Calculations on GaAuSe$_{2}$O$_{8}$ (C2/m) with DFT (r2SCAN) (remark: doubtful: two programs disagree under PBEsol) yield a ⟨d⟩ from the Au site to its 6 NNs of 2.728 Å.